| formula | space group | case | method | result |
|---|---|---|---|---|
| rhombohedral Sc4Co2Au | #166 | - | r2SCAN | electronic DOS in a window of about ±0.2 eV centered on the Fermi energy 0.479 states/eV per atom |
| orthorhombic V5Al | #65 | (100) face, film thickness 4.3 Å | r2SCAN | workfunction 4.84 eV |